First-principles data

When Sb_i in amorphous W2C (relaxed from the largest voids, site-averaged) is calculated with r2SCAN (remark: this method missed its lab check; a learned potential made the glass; other atoms move most in some hops; single hops understate the barrier to diffusion), the barrier of the easiest single hop is 2.40 eV.
When an extra Au atom in amorphous ZrB2 (relaxed from the largest voids, mean over sites) is calculated with r2SCAN (remark: this method missed its lab check; a learned potential made the glass; some hops end in hardly any well; single hops understate the barrier to diffusion), the barrier of the easiest single hop is 2.19 eV and the solution energy at the easiest hop's saddle (against bulk Au) is 3.09 eV.